The (100) surface of LiGaI4 (P21/c) was studied in r²SCAN+rVV10, where its surface energy equals 0.2 J/m².